Task: estimate the r2SCAN+D3(BJ)-ATM result for Ag9Cu (C2/m).
Answer: computed band gap 0.00 eV

Q: What does HSE06 give for CuAgB2Se4 (I-4) (remark: doubtful: the cell and its end members may not have kept one structure)?
A: The energy of mixing from CuBSe2 and AgBSe2 in the I-42d structure is 22.12 meV/atom.

Task: estimate the r2SCAN+D3(BJ)-ATM+SOC result for the (010) Ga2SSeTe surface (Cm) (3.9 Å thick) (remark: doubtful: it includes the strain energy of another functional's geometry).
Answer: surface energy 0.35 J/m²

Q: What does vdW-DF3-opt2 give for a Sr atom occupying a Ca lattice site (Sr_Ca) in CaIr2Sn2 (Cmme) (1 out of 6)?
A: The density of states within about 0.4 eV of the Fermi level is 0.487 states/eV per atom.

Q: What does HSE06 give for the (10-10) surface of MgCN2 (R-3m) (5.6 Å film) (remark: doubtful: the cells may differ in a second way, such as a distortion that only some of them made, so their differences needn't come from the stated change)?
A: The electron affinity is 3.55 eV.

Q: What does r²SCAN give for a neutral Ga vacancy (V_Ga) (site 3 of 4) in Ga4AlP2As3 (P1) (30-atom simulation cell) (remark: doubtful: the moment doesn't fit the electron count, so bands are partly filled on this k-mesh)?
A: The net spin moment of the cell is 1.151 μB and the largest spin moment on one atom is 0.179 μB.

Task: estimate the r²SCAN result for the (101) Ru2IrSi3 surface (P4/mmm) (11.2 Å thick).
Answer: work function 4.70 eV

Q: What does PET-OMAD-S (machine-learned potential) give for the (010) Ir2Sn3 surface (C2/c) (12.0 Å thick)?
A: The surface energy is 1.17 J/m².

Task: estimate the BEEF-vdW result for a Sn atom occupying a Sb lattice site (Sn_Sb) in Sr4SbTe3 (Pm-3m) (1 out of 4).
Answer: density of states within about 0.4 eV of the Fermi level 0.528 states/eV per atom

Q: What does HSE06 give for the (010) ZrNbNiP surface (P2_1/m) (5.3 Å thick)?
A: The density of states within about 0.2 eV of the Fermi level is 0.558 states/eV per atom.

Task: estimate the PBEsol result for the (11-20) Cr2GaC surface (R3m) (7.1 Å thick).
Answer: mean distance to the nearest neighbour 2.054 Å, distance between the film's outermost nuclei 5.729 Å and shortest distance between two atoms 1.860 Å

Task: estimate the BLYP result for the (001) VCoSi surface (Pnma) (10.1 Å thick).
Answer: computed band gap 0.00 eV

Task: estimate the HSE06 result for In3GaP3Sb (Amm2).
Answer: shear modulus (Hill average) 35.13 GPa, Young's modulus (Hill average) 89.25 GPa, Poisson's ratio (Hill average) 0.270, Vickers hardness (empirical estimate) 5.305 GPa, longitudinal speed of sound in a polycrystal 4.753 km/s and transverse speed of sound in a polycrystal 2.667 km/s

Task: estimate the r²SCAN result for a neutral Ta-on-Mo antisite (Ta_Mo) in Ta2MoSe4Te2 (P3m1) (36-atom simulation cell) (remark: doubtful: the cells may differ in a second way, such as a distortion that only some of them made, so their differences needn't come from the stated change).
Answer: density of states within about 0.4 eV of the Fermi level 0.532 states/eV per atom

Q: What does r2SCAN+D3(BJ)-ATM give for a neutral vanadium vacancy (Vac_V) (site 1 of 2) in HfV6Ga6 (Immm) (pure-element reservoirs, 26-atom supercell)?
A: The defect formation energy is 2.35 eV.

Q: What does r²SCAN give for the (010) CoNi2Te2 surface (Ibam) (10.4 Å thick)?
A: The work function is 4.39 eV.

Q: What does PBEsol give for La3Ni3Ge2 (Cmcm)?
A: The bulk modulus is 70 GPa.

Task: estimate the SOGGA result for a Se atom occupying a Sb lattice site (Se_Sb) in LiMnSb (P4/nmm) (1 out of 8) (remark: doubtful: it includes the strain energy of another functional's geometry).
Answer: substitution energy -0.80 eV

Task: estimate the PBEsol result for K4Sr3CdBi4 (I-42m).
Answer: volume 41.5 Å³ per atom

Q: What does v2-sregTM give for a sheet of Zr3VS8 (R-3m) (2 layers)?
A: The work function is 6.17 eV.

Q: What does r2SCAN+rVV10 give for a neutral Hf vacancy (V_Hf) (next to 3 Co, 1 Ni and 6 Si) in Hf3Co2NiSi3 (P3m1) (36-atom simulation cell)?
A: The density of states within about 0.4 eV of the Fermi level is 0.520 states/eV per atom, the spin polarisation near the Fermi level is 0.48 %, the net spin moment of the cell is 3.632 μB and the largest spin moment on one atom is 1.252 μB.

Q: What does PBEsol give for a Mn atom occupying an In lattice site (Mn_In) in PdIn (Pm-3m) (1 out of 16)?
A: The density of states within about 0.4 eV of the Fermi level is 0.360 states/eV per atom, the spin polarisation near the Fermi level is -6.05 %, the net spin moment of the cell is 4.626 μB and the largest spin moment on one atom is 4.136 μB.

Task: estimate the r²SCAN result for Ti3InAl2 (P4/mmm).
Answer: computed band gap 0.00 eV

Task: estimate the PET-OMat-S (machine-learned potential) result for Ti5V7 (P-3m1).
Answer: bulk modulus 123 GPa